Computed values

compound	space group	case	functional	remark	result
In2Na2GeSe6	Cc	neutral antisite Na on the In sublattice (Na_In) (site 2 of 2), 44-atom cell	Hartree-Fock	-	net spin moment of the cell 2 μB; largest spin moment on one atom 0.582 μB
ZnPd9Zr2	P4/mmm	Ta incorporated on the Zr sublattice (Ta_Zr), 1 in 4	LDA	doubtful: it includes the strain energy of another functional's geometry	substitution energy 1.12 eV